Calculated properties

r2SCAN meta-GGA run on CsV2OS2 (P4/mmm) finished: mean Bader charge (Cs) = 0.81 e, mean Bader charge (V) = 1.50 e, mean Bader charge (O) = -1.32 e, mean Bader charge (S) = -1.25 e
r2SCAN meta-GGA run on IrPtZnGa (Pmmm) finished: mean Bader charge (Ir) = -0.73 e, mean Bader charge (Pt) = -0.79 e, mean Bader charge (Zn) = 0.68 e, mean Bader charge (Ga) = 0.84 e
r2SCAN meta-GGA run on sodium yttrium plutonium sulfide (Na4YPu3S8) (R-3m) finished: mean Bader charge (Na) = 0.87 e, mean Bader charge (Y) = 2.03 e, mean Bader charge (Pu) = 1.81 e, mean Bader charge (S) = -1.37 e
r2SCAN meta-GGA run on NaAsP2O8 (C2/m) finished: mean Bader charge (Na) = 0.92 e, mean Bader charge (As) = 3.05 e, mean Bader charge (P) = 3.87 e, mean Bader charge (O) = -1.46 e
r2SCAN+U+rVV10 run on VHCl4 (C2/c) finished: mean Bader charge (V) = 1.77 e, mean Bader charge (H) = 0.43 e, mean Bader charge (Cl) = -0.55 e
r2SCAN+U run on silver iron oxide (Ag2FeO4) (Fddd) finished: mean Bader charge (Ag) = 1.09 e, mean Bader charge (Fe) = 1.80 e, mean Bader charge (O) = -0.99 e
r2SCAN+rVV10 run on cesium praseodymium silver telluride (CsPr2Ag3Te5) (Cmcm) finished: mean Bader charge (Cs) = 0.77 e, mean Bader charge (Ag) = 0.10 e, mean Bader charge (Pr) = 1.75 e, mean Bader charge (Te) = -0.91 e
r2SCAN meta-GGA run on intermetallic NaZn13 (Fm-3c) finished: mean Bader charge (Na) = 0.86 e, mean Bader charge (Zn) = -0.07 e
r2SCAN+rVV10 run on Rb2Sn2(NH3) (P21/c) finished: mean Bader charge (Rb) = 0.76 e, mean Bader charge (Sn) = -0.69 e, mean Bader charge (N) = -1.23 e, mean Bader charge (H) = 0.36 e
r2SCAN meta-GGA run on intermetallic Ti6Co5 (Cmmm) finished: mean Bader charge (Ti) = 1.26 e, mean Bader charge (Co) = -1.51 e
r2SCAN+rVV10 run on calcium nickel antimonide (Ca3NiSb3) (C2/m) finished: mean Bader charge (Ca) = 1.37 e, mean Bader charge (Ni) = -0.45 e, mean Bader charge (Sb) = -1.22 e
r2SCAN+rVV10 run on Sr2Eu2Bi2O (I4/mmm) finished: mean Bader charge (Sr) = 1.40 e, mean Bader charge (Eu) = 1.28 e, mean Bader charge (Bi) = -1.93 e, mean Bader charge (O) = -1.48 e
r2SCAN meta-GGA run on barium nickel selenide (BaNiSe2) (P4/nmm) finished: mean Bader charge (Ba) = 1.46 e, mean Bader charge (Ni) = 0.48 e, mean Bader charge (Se) = -0.97 e
r2SCAN meta-GGA run on cesium magnesium actinium fluoride (CsMgAcF6) (Imma) finished: mean Bader charge (Cs) = 0.93 e, mean Bader charge (Mg) = 1.79 e, mean Bader charge (Ac) = 2.48 e, mean Bader charge (F) = -0.87 e
r2SCAN meta-GGA run on RbCaPO4 (P21/m) finished: mean Bader charge (Rb) = 0.89 e, mean Bader charge (Ca) = 1.63 e, mean Bader charge (P) = 3.84 e, mean Bader charge (O) = -1.59 e
r2SCAN+U run on mercury chromium plutonium oxide (HgCrPuO6) (C2/c) finished: mean Bader charge (Hg) = 1.18 e, mean Bader charge (Cr) = 1.91 e, mean Bader charge (Pu) = 2.73 e, mean Bader charge (O) = -0.97 e
r2SCAN meta-GGA run on LaSiO3F (P-62c) finished: mean Bader charge (La) = 2.32 e, mean Bader charge (Si) = 3.32 e, mean Bader charge (O) = -1.61 e, mean Bader charge (F) = -0.81 e
r2SCAN meta-GGA run on VMo3P2 (Immm) finished: mean Bader charge (V) = 0.91 e, mean Bader charge (Mo) = 0.49 e, mean Bader charge (P) = -1.19 e
r2SCAN+rVV10 run on silver copper aluminum telluride (AgCuAl2Te4) (I-4) finished: mean Bader charge (Ag) = 0.12 e, mean Bader charge (Cu) = 0.24 e, mean Bader charge (Al) = 1.98 e, mean Bader charge (Te) = -1.08 e
r2SCAN meta-GGA run on thallium silver neptunium sulfide (Tl2Ag2NpS4) (C2/m) finished: mean Bader charge (Tl) = 0.63 e, mean Bader charge (Ag) = 0.33 e, mean Bader charge (Np) = 2.01 e, mean Bader charge (S) = -0.98 e
r2SCAN+rVV10 run on Y6Sb3AsS2 (C2/m) finished: mean Bader charge (Y) = 1.75 e, mean Bader charge (Sb) = -1.77 e, mean Bader charge (As) = -1.96 e, mean Bader charge (S) = -1.61 e
r2SCAN meta-GGA run on calcium nickel rhodium phosphide (CaNiRhP2) (I-4m2) finished: mean Bader charge (Ca) = 1.38 e, mean Bader charge (Ni) = 0.12 e, mean Bader charge (Rh) = -0.37 e, mean Bader charge (P) = -0.56 e
r2SCAN meta-GGA run on strontium rhodium boride (Sr3Rh8B6) (Fmmm) finished: mean Bader charge (Sr) = 1.36 e, mean Bader charge (Rh) = -0.43 e, mean Bader charge (B) = -0.11 e
r2SCAN+U run on Na2Cu2TeO6 (C2/m) finished: mean Bader charge (Na) = 0.88 e, mean Bader charge (Cu) = 1.18 e, mean Bader charge (Te) = 3.37 e, mean Bader charge (O) = -1.25 e
r2SCAN meta-GGA run on Ta4SiSe8 (F-43m) finished: mean Bader charge (Ta) = 1.45 e, mean Bader charge (Si) = 1.51 e, mean Bader charge (Se) = -0.91 e
r2SCAN meta-GGA run on intermetallic Cu3Au8Al2 (Cmmm) finished: mean Bader charge (Cu) = 0.35 e, mean Bader charge (Au) = -0.65 e, mean Bader charge (Al) = 2.08 e
r2SCAN+rVV10 run on C13H14F2N6O2 (P-1) finished: mean Bader charge (C) = 0.51 e, mean Bader charge (H) = 0.22 e, mean Bader charge (O) = -1.24 e, mean Bader charge (N) = -0.97 e, mean Bader charge (F) = -0.69 e
r2SCAN meta-GGA run on TiZn3Ga3 (R-3m) finished: mean Bader charge (Ti) = 1.19 e, mean Bader charge (Zn) = -0.13 e, mean Bader charge (Ga) = -0.26 e
r2SCAN meta-GGA run on calcium boride (Ca2B5) (C2/c) finished: mean Bader charge (Ca) = 1.35 e, mean Bader charge (B) = -0.54 e
r2SCAN+rVV10 run on KAgTeBr6 (P312) finished: mean Bader charge (K) = 0.85 e, mean Bader charge (Ag) = 0.54 e, mean Bader charge (Te) = 1.45 e, mean Bader charge (Br) = -0.48 e
r2SCAN meta-GGA run on MnAu2Zn2 (C2/m) finished: mean Bader charge (Mn) = 0.87 e, mean Bader charge (Au) = -0.81 e, mean Bader charge (Zn) = 0.38 e
r2SCAN+rVV10 run on Cd2As3At (C2/c) finished: mean Bader charge (Cd) = 0.60 e, mean Bader charge (As) = -0.25 e, mean Bader charge (At) = -0.45 e